DFT results

r2SCAN gives a S–Li defect pair (S_{O}–Liᵢ) in m-HfO₂ (remark: some electrons of S_O–Li_i(-1) may be the host's own; some electrons of Li_i(-1) may be the host's own; a level of S_O–Li_i may be missing) a binding energy (S_{O} (q = 0) + Liᵢ (q = -1) → (S_{O}-Liᵢ) (q = -1), > 0 is attractive) of 0.39 eV. r2SCAN gives a Ca–Zn defect pair (Ca_{Al}–Zn_{Al}) in α-Al₂O₃ (remark: the host may rearrange around Ca_Al–Zn_Al(+1)) a binding energy (Ca_{Al} (q = +1) + Zn_{Al} (q = 0) → (Ca_{Al}-Zn_{Al}) (q = +1), > 0 is attractive) of 0.43 eV. HSE06 predicts that Ga on Zr's site next to Y on Zr's site in monoclinic ZrO2 (space group P21/c) (remark: the host may rearrange around Ga_Zr–Y_Zr(0); the host may rearrange around Ga_Zr(+2); the host may rearrange around Y_Zr(+1)) has a binding energy (Fermi level at the host's own trapped hole's level, > 0 is attractive) of 1.14 eV. HSE06 predicts that a Zn–Ga defect pair (Zn_{Ga}–Gaᵢ) in β-Ga₂O₃ (space group C2/m, #12) has a binding energy (Fermi level at the host's own trapped hole's level, > 0 is attractive) of 1.05 eV, a binding energy (Fermi level in the middle of the gap, > 0 is attractive) of 2.23 eV, a binding energy (Fermi level at the conduction band minimum, > 0 is attractive) of 0.99 eV and a binding energy (neutral pair from neutral constituents, > 0 is attractive) of 4.20 eV. HSE06 gives an Al–Sr defect pair (Al_{Zr}–Sr_{Hf}) in ordered Hf₀.₅Zr₀.₅O₂ (space group Pc, #7) (ordered alloy phase) (remark: the host may rearrange around Al_Zr–Sr_Hf(0); the host may rearrange around Al_Zr(+1); the host may rearrange around Sr_Hf(+2)) a binding energy (Fermi level at the host's own trapped hole's level, > 0 is attractive) of 0.68 eV. r2SCAN predicts that a S–vacancy defect pair (S_{O}–Va_{Si}) in alpha-quartz SiO₂ has a binding energy (S_{O} (q = 0) + Va_{Si} (q = 0) → (S_{O}-Va_{Si}) (q = 0), > 0 is attractive) of 6.76 eV. HSE06 gives a Ti–N defect pair (Ti_{Si}–Nᵢ) in 4H-SiC (remark: Ti_Si–N_i can rearrange into a lower defect; N_i can rearrange into a lower defect) a binding energy (Fermi level at the valence band maximum, > 0 is attractive) of 0.90 eV, a binding energy (Fermi level in the middle of the gap, > 0 is attractive) of 1.16 eV, a binding energy (Fermi level at the conduction band minimum, > 0 is attractive) of 1.51 eV and a binding energy (neutral pair from neutral constituents, > 0 is attractive) of 1.01 eV. HSE06 gives a Mn–vacancy defect pair (Mn_{Ga}–Va_{N}) in GaN a binding energy (Mn_{Ga} (q = +2) + Va_{N} (q = +1) → (Mn_{Ga}-Va_{N}) (q = +3), > 0 is attractive) of 0.20 eV, a binding energy (Mn_{Ga} (q = +1) + Va_{N} (q = +1) → (Mn_{Ga}-Va_{N}) (q = +2), > 0 is attractive) of 0.26 eV, a binding energy (Mn_{Ga} (q = 0) + Va_{N} (q = +1) → (Mn_{Ga}-Va_{N}) (q = +1), > 0 is attractive) of 0.49 eV, a binding energy (Mn_{Ga} (q = -1) + Va_{N} (q = +1) → (Mn_{Ga}-Va_{N}) (q = 0), > 0 is attractive) of 1.26 eV and a binding energy (Mn_{Ga} (q = -1) + Va_{N} (q = 0) → (Mn_{Ga}-Va_{N}) (q = -1), > 0 is attractive) of 1.27 eV.